Simulation summary

monoclinic ZrO2 (P21/c), W on Zr's site, charge -1, spin 3/2, about C1 symmetry, nucleus: W with 6 O at 2.03 to 2.23 Å, part of the defect and with the most spin; HSE06 hybrid DFT (remark: transition-metal guests' couplings missed their lab check; much of the isotropic part may be the PAW potential's error; the PAW potential made test molecules' isotropic parts too large; the orbital term is left out, and may be large; the isotropic part lacks core polarization; in a test radical the isotropic part was over 25% off the all-electron value); isotropic component of the ¹⁸³W hyperfine interaction: -166 MHz
zincblende AsGa, point defect W$_\text{i}$, charge +2, spin 1, about C3v symmetry, nucleus: W with 4 Ga at 2.56 to 2.69 Å and 6 As at 2.78 to 2.85 Å, part of the defect and with the most spin; DD-PBE0 on HSE06 geometries (remark: transition-metal guests' couplings missed their lab check; much of the isotropic part may be the PAW potential's error; the PAW potential made test molecules' isotropic parts too large; the orbital term is left out, and may be large; the isotropic part lacks core polarization); isotropic component of the ¹⁸³W hyperfine interaction: -65.6 MHz